When AuBa$_2$O$_4$ (space group I4/mmm) is calculated with MACE-MPA-0 (machine-learned potential), the K$_0$ is 70 GPa.
We ran DFT-HSE06 on a Cu$_\text{i}^{0}$ center in Al$_3$As$_2$Ga$_3$P$_4$ (space group P-4m2) (cell size N$_{atoms}$ = 24) and found that its calculated widest DOS gap near the Fermi level E$_F$ is 1.199 eV and its calculated gap between the highest occupied and lowest unoccupied levels is 0.000 eV.
When an AsN$_2$SZr$_4$(11-20) slab (space group P-6m2) (5.1 Å slab) is calculated with PET-OMat-S (machine-learned potential), the surface formation energy is 1.50 J m⁻².
When a Si$_\text{P}$ center (site 1 of 8) in ordered In$_{0.375}$Al$_{0.625}$P (space group R3m) (sublattice concentration 1/24) is calculated with DFT-r2SCAN, the unit-cell parameter a is 3.977 angstrom, the length of lattice vector c is 78.71 angstrom, the mean distance between the dopant and its 4 nearest neighbours is 2.498 angstrom and the change in cell volume per atom is 0.308 %.
We ran DFT-r2SCAN on the (010) surface of Sc2VC2 (space group C2/c) (9.7 Å film) and found that its N(E) within ~0.2 eV of E$_F$ is 0.730 states/eV per atom.
When an In$_6$MgNiSr$_2$(10-10) slab (space group P-3m1) (12.0 Å slab) is calculated with DFT-PBEsol (remark: doubtful: the cells may differ in a second way, such as a distortion that only some of them made, so their differences needn't come from the stated change), the work function φ is 3.20 eV.
We ran DFT (LDA) on a Pt$_2$Ti(010) slab (space group Immm) (9.4 Å slab) and found that its work function φ is 4.41 eV.
We ran DFT-PBEsol on Pb substituting for Mg in MgIn2 (space group I4/mmm) (1 in 9) and found that its N(E) within ~0.4 eV of E$_F$ is 0.437 states/eV per atom.